DFT results

formula & space group & system & method & remark & theoretical min. direct gap [eV] & experimental value \\
\hline
GeSb$_2$Se$_2$Te$_2$ & R3m, No. 160 & 2D form, 2 layers & r²SCAN+rVV10 & doubtful: the gap is so narrow that the bands may be crossed or inverted & 0.235 & - \\
wurtzite ZnS & P63mc & (10-10) surface, 6.6 Å film & HSE06@PBE & - & 3.559 & bulk ZnS (2H, P63mc): band gap 3.91 eV (2 K, gap at Gamma) \\
ZrV$_2$O$_6$H$_2$ & P$\bar{3}$m1, No. 164 & 2D form, 2 layers & GGA-PBEsol & - & 2.772 & - \\
(110)-oriented Al$_3$PN$_2$ surface & Cmc2$_1$, No. 36 & 10.1 Å film & HSE & - & 3.508 & - \\